At the r2SCAN meta-GGA level, Li4FeN2 [Immm] (remark: doubtful: this method may have relaxed the cell to another structure than the given one) shows a computed band gap of 0.00 eV. At the DFT (PBEsol) level, PtCuGaIn [F-43m] shows a density of states within about 0.2 eV of the Fermi energy of 0.256 states/eV per atom, a ⟨v_F⟩ of 10.32 10⁵ m/s, a C11 of 128.3 GPa, a C12 of 141.7 GPa and a C44 of -8.29 GPa. According to HSEsol, PbHg3Te4 [R3m] has a computed band gap of 0.52 eV. According to DFT (PBEsol), CrGeF4 [C2/c] (remark: not the ground state; doubtful) has a hole conductivity effective mass (directional harmonic mean) of 3.695 m_0. At the BEEF-vdW level, C16H22Br6F2N2Pb [P-1] shows an E_form of -0.31 eV atom⁻¹. At the MS1 level, FePdSe4 [C2/m] (++− spin pattern) shows a total magnetic moment per atom of 0.06 μ_B/atom. At the DFT-LDA level, BaYMn4P4 [P4/mmm] (remark: doubtful) shows a K_0 of 121 GPa. According to r2SCAN meta-GGA, HfZrCuAgSn4 [Pmm2] has a density of states within about 0.2 eV of the Fermi energy of 0.462 states/eV per atom.